Computed values

Crystal & Space group & Theory & Result \\
\hline
LiCe$_{2}$HfS$_{5}$ & Cmc2$_{1}$ & DFT-r2SCAN & Ce-site μ$_{spin}$ magnitude (incl. SOC) 1.04 μ_B; net spin magnetisation including spin-orbit coupling 2.23 μB per formula unit \\
CrMnIr$_{6}$ & P4/mmm & DFT-r2SCAN & Cr-site μ$_{spin}$ magnitude (incl. SOC) 2.15 μ_B; Mn-site μ$_{spin}$ magnitude (incl. SOC) 3.40 μ_B; Ir-site μ$_{spin}$ magnitude (incl. SOC) 0.25 μ_B; net spin magnetisation including spin-orbit coupling 3.92 μB per formula unit \\
KPbPu$_{2}$Br$_{8}$ & P2/m & r2SCAN+rVV10 & Pu-site μ$_{spin}$ magnitude (incl. SOC) 5.02 μ_B; net spin magnetisation including spin-orbit coupling 10.70 μB per formula unit \\
Ce$_{2}$AcUO$_{8}$ & Pmmm & r2SCAN+U & U-site μ$_{spin}$ magnitude (incl. SOC) 0.79 μ_B \\
AcCrUO$_{6}$ & P$\bar{3}$1c & r2SCAN+U & Cr-site μ$_{spin}$ magnitude (incl. SOC) 2.41 μ_B \\
Ta$_{5}$FeRu$_{6}$ & Immm & DFT-r2SCAN & Fe-site μ$_{spin}$ magnitude (incl. SOC) 2.97 μ_B \\
CoGeTeO$_{6}$ & P$\bar{3}$1c & r2SCAN+U & Co-site μ$_{spin}$ magnitude (incl. SOC) 2.68 μ_B \\
Fr$_{2}$Pu$_{3}$O$_{8}$(TeO$_{3}$)$_{2}$ & P$\bar{1}$ & r2SCAN+U & Pu-site μ$_{spin}$ magnitude (incl. SOC) 1.56 μ_B; net spin magnetisation including spin-orbit coupling 5.63 μB per formula unit \\
Na3TlPa2Se6 & C2/m & r2SCAN+rVV10 & Pa-site μ$_{spin}$ magnitude (incl. SOC) 0.85 μ_B \\
YbPuO4 & R-3m & DFT-r2SCAN & Yb-site μ$_{spin}$ magnitude (incl. SOC) 0.84 μ_B; Pu-site μ$_{spin}$ magnitude (incl. SOC) 2.70 μ_B; net spin magnetisation including spin-orbit coupling 1.98 μB per formula unit \\
TiCoNiPt & Pmmm & DFT-r2SCAN & Ti-site μ$_{spin}$ magnitude (incl. SOC) 0.39 μ_B; Co-site μ$_{spin}$ magnitude (incl. SOC) 1.23 μ_B; Ni-site μ$_{spin}$ magnitude (incl. SOC) 0.27 μ_B; net spin magnetisation including spin-orbit coupling 0.89 μB per formula unit \\
Ti2NiIr2CuGa2 & P-4m2 & DFT-r2SCAN & Ni-site μ$_{spin}$ magnitude (incl. SOC) 0.75 μ_B \\